Computed values

Calculations on Si substituting for Al (next to 3 Al and 3 Mg) in BaMg2Al2 (Cm) (1 in 12) with PET-OMat-S (machine-learned potential) yield a substitutional energy of -0.39 eV. With rVV10, we obtain for substitutional arsenic on the selenium site in rhombohedral BiSbSeTe<sub>2</sub> (R3m) (1 in 7) a calculated energy gap between occupied and unoccupied states of 0.000 eV.